Computed values

With HSE06, we obtain for GaB3Sb2P2 (Cmm2) (remark: doubtful: it includes the strain energy of another functional's geometry) an enthalpy of mixing ΔH_mix from the P-43m end members GaB3P4 and GaB3Sb4 of 112.9 meV atom⁻¹.